Computed values

r2SCAN with semicore states gives an O atom (bonded to 2 In, 1 Ga and 1 Zn at 1.86 to 2.59 Å) in amorphous InGaZnO4 (a-InGaZnO4) (pristine, quenched model 7) (remark: such values missed their lab check; a learned potential made the glass) a ¹⁷O quadrupole coupling C_Q (eQV_zz/h) of -2.27 MHz.
r²SCAN gives an O atom (bonded to 4 In at 2.11 to 2.28 Å) in amorphous In-Ga oxide (In:Ga = 3:1) (defect-free, quenched sample 4) (remark: such values missed their lab check; a learned potential made the glass) a ¹⁷O quadrupole coupling C_Q (eQV_zz/h) of -1.93 MHz and a quadrupolar asymmetry parameter ηQ of 0.87.